Relaxed structures from a DFT study of Mo on Al's site in YAl3N4 (Cm)

They can include metastable forms and reference structures, such as a clean host or a free molecule. Learned potentials proposed many of the starting structures, and made any amorphous part.

A periodic cell (Al26MoN36Y9, charge +1, atomic moments summing to 1.7 μB), relaxed in r2SCAN with forces of up to 0.26 eV/Å left:
72
Lattice="0 -9.8123 0 9.1326 0 5.0285 -8.6343 -4.9061 5.0669" pbc="T T T"
N 0.159 -8.222 1.296
N 0.162 -4.974 1.314
N 0.164 -1.645 1.308
Al 1.851 -8.218 2.074
Al 1.849 -4.937 2.08
Al 1.849 -1.672 2.08
Al -1.321 -8.216 2.421
Al -1.323 -4.974 2.408
Al -1.319 -1.639 2.417
Al 4.542 -0.031 2.533
N -1.304 -3.309 3.342
N -1.199 -9.839 3.415
N -1.206 -6.592 3.42
N 4.668 -8.179 3.456
N 4.685 -4.924 3.46
N 4.651 -1.676 3.483
N 1.293 -8.224 3.927
N 1.255 -4.924 3.93
N 1.245 -1.683 3.921
N -4.589 -9.819 3.984
N 7.098 -9.823 3.978
N -4.575 -6.6 4.006
N -4.722 -3.315 3.969
Al 0.322 -3.298 4.348
Al 0.399 -9.852 4.44
Al 0.42 -6.593 4.389
Al -5.493 -8.215 4.51
Al 6.268 -8.165 4.48
Al 6.313 -4.939 4.453
Al 6.27 -1.685 4.483
Al -5.463 -11.377 4.62
Al -5.474 -5.046 4.625
Y -2.67 -9.783 5.04
Y -8.621 -8.219 5.073
Y 3.189 -8.21 5.074
Y -2.653 -6.566 5.078
Y 3.172 -4.932 5.064
Y -2.701 -3.284 5.072
Y 3.132 -1.703 5.084
N -0.194 -3.231 6.249
N -2.661 -11.429 6.367
N 3.372 -9.864 6.394
N -2.559 -8.176 6.439
N 3.406 -6.565 6.402
N 3.548 -3.323 6.38
N 0.105 -9.856 6.518
N -5.818 -8.212 6.526
N 6.036 -8.207 6.498
N 0.197 -6.645 6.474
N 6.087 -4.976 6.479
N -2.619 -4.93 6.477
N 6.075 -1.64 6.492
N -5.819 -11.47 6.56
N -5.792 -4.954 6.571
Al -0.943 -11.441 7.097
Al 5.081 -9.844 7.125
Al 5.105 -6.576 7.138
Mo -0.741 -4.893 7.116
Al 5.256 -3.314 7.077
Al -0.854 -8.241 7.167
Al -4.085 -11.455 7.537
Al 1.909 -9.859 7.518
Al -4.065 -8.202 7.533
Al 1.963 -6.594 7.533
Al 2.677 -3.308 7.941
N 2.116 -11.456 8.546
N 2.029 -8.223 8.498
N 2.097 -4.977 8.544
N -1.447 -11.478 8.967
N -1.426 -8.198 9.024
Y 0.503 -11.498 10.035
Y 0.465 -4.938 10.037

A periodic cell (Al26MoN36Y9, charge -3), relaxed in DD-RSH-CAM with forces of up to 0.17 eV/Å left:
72
Lattice="0 -9.8123 0 9.1326 0 5.0285 -8.6343 -4.9061 5.0669" pbc="T T T"
N 0.142 -4.907 1.213
N 0.109 -8.166 1.269
N 0.109 -1.647 1.27
N 2.649 -9.811 1.732
Al 1.806 -4.906 2.041
Al 1.764 -8.187 2.097
Al 1.764 -1.625 2.097
Al -1.343 -4.91 2.333
Al -1.366 -8.196 2.359
Al -1.366 -1.622 2.359
Al 4.386 -9.814 2.54
Al 4.507 -6.527 2.488
Al 4.507 -3.287 2.488
N -1.276 -6.545 3.273
N -1.278 -3.273 3.275
N -1.213 -9.815 3.403
N 4.661 -8.169 3.492
N 4.578 -4.907 3.536
N 4.658 -1.646 3.494
N -4.617 -9.813 3.942
N 1.249 -8.164 3.939
N -6.564 -4.914 3.913
N 1.2 -4.906 3.879
N 1.248 -1.648 3.939
N -4.437 -12.926 3.978
N -4.434 -6.704 3.977
Al 0.3 -6.566 4.321
Al 0.299 -3.248 4.321
Al 0.38 -9.812 4.434
Al 6.313 -8.207 4.418
Al 6.313 -1.605 4.419
Al -5.427 -11.438 4.512
Al -5.427 -8.189 4.511
Al 6.247 -4.906 4.468
Al -5.034 -4.91 4.894
Y -2.731 -9.813 5.005
Y 3.156 -8.127 5.088
Y 3.154 -1.693 5.09
Y -2.519 -13.075 5.157
Y -2.516 -6.55 5.156
Y 3.045 -4.909 5.163
N -3.46 -4.908 6.017
N -0.296 -12.938 6.13
N -0.292 -6.685 6.13
N 3.352 -9.816 6.343
N -2.696 -11.362 6.431
N -2.695 -8.262 6.432
N 6.027 -1.602 6.45
N 0.087 -9.812 6.533
N 6.026 -8.212 6.45
N 3.452 -6.53 6.45
N 6.054 -4.908 6.467
N 3.454 -3.29 6.452
N -5.853 -11.45 6.552
N -5.855 -8.174 6.55
Al -0.954 -11.411 7.092
Al 5.062 -9.814 7.091
Al -0.953 -8.21 7.092
Mo -0.245 -4.9 7.119
Al 5.167 -6.571 7.17
Al 5.168 -3.246 7.171
Al 1.948 -9.816 7.538
Al 2.233 -6.364 7.826
Al 2.236 -3.459 7.828
N 2.113 -11.448 8.51
N 2.113 -8.184 8.509
N -1.475 -11.434 8.978
N -1.474 -8.188 8.978
N -1.445 -4.906 8.977
Y 0.498 -11.477 9.984
Y 0.498 -8.149 9.984
Y 0.62 -4.908 9.97
